compound & space group & system & theory & calculated bandgap [eV] & experiment \\
\hline
W₄MoTa₃ & Cmmm, orthorhombic & - & HISS+SOC & 0.00 & - \\
ZrZnGa & F-43m & - & hybrid DFT (HSE06) & 0.00 & - \\
PtWZr₆ & I4/mmm, tetragonal & -2.4% uniaxial strain along [110] & hybrid DFT (HSE06) & 0.00 & - \\
Al₂CuIr & P6₃mc, hexagonal & - & HSE12s & 0.00 & - \\
RhInNa₂Cl₆ & R3, rhombohedral & on the lattice of Na2LiRhCl6 & hybrid DFT (HSE06) & 2.80 & - \\
ZnYSbO & P4/nmm, tetragonal & - & evGW0@r²SCAN & 0.94 & - \\
AuNbTi & P4/nmm, tetragonal & at 16 GPa & DFT-LDA & 0.00 & - \\
rhombohedral potassium metaniobate & - & -2% biaxial strain in the (11-20) plane & QSGW & 4.31 & - \\
CuNb₂ & P4/nmm, tetragonal & - & hybrid DFT (HSE06) & 0.00 & - \\
ZrTi₄HfN₆ & P4/mmm, tetragonal & - & HISS & 0.00 & - \\
AlSb & F-43m & -1% uniaxial strain along [110] & TASK & 2.07 & unstrained AlSb (F-43m): band gap 1.58 eV (indirect) \\
FeSi-type manganese silicide & - & - & HISS & 0.00 & band gap 0 eV (a metal, no gap) \\
Nb₂Ta & P4/mmm, tetragonal & - & hybrid DFT (HSE06) & 0.00 & - \\
Al₃BN₂P₂ & Cm, monoclinic & on the lattice of Al3BN2As2 & hybrid DFT (HSE06) & 1.21 & - \\
ordered Ba₀.₅Sr₀.₅Al₂ & Imm2, orthorhombic & - & HISS & 0.00 & - \\
Ru₂TbB₂ & I4/mmm, tetragonal & -0.5% uniaxial strain along [110] & HSEsol & 0.00 & - \\